First-principles data

When Co2Cu3Fe3 in Pm is calculated with DFT-PBEsol, the ⟨dNN⟩ (Fe site, 12-fold coordination) is 2.498 angstrom. When Fe2PtCu8 in C2/m is calculated with DFT-r2SCAN, the ⟨dNN⟩ (Fe site, 12-fold coordination) is 2.561 angstrom. When Fe2Pt in C2/m is calculated with DFT-PBEsol, the ⟨dNN⟩ (Fe site, 12-fold coordination) is 2.639 angstrom. We ran DFT-PBEsol on MnCo2Fe8 in C2/m and found that its ⟨dNN⟩ (Fe site, 12-fold coordination) is 2.541 angstrom.